{"formula": "ZnIn2SnO6", "sg": "R3", "xc": "PBEsol+D3", "C13 [GPa]": 104.0, "C33 [GPa]": 205.3, "C44 [GPa]": 54.70, "Poisson's ratio from the Hill-averaged bulk and shear moduli": 0.332, "longitudinal wave speed cL in a polycrystal [km s⁻¹]": 5.892, "isotropic aggregate VS [km s⁻¹]": 2.958}
{"formula": "Cd6ZnS2Se5", "sg": "R3m, rhombohedral", "xc": "PBEsol", "C13 [GPa]": 39.48, "C33 [GPa]": 92.30, "C44 [GPa]": 14.71, "Poisson's ratio from the Hill-averaged bulk and shear moduli": 0.360, "longitudinal wave speed cL in a polycrystal [km s⁻¹]": 3.808, "isotropic aggregate VS [km s⁻¹]": 1.779}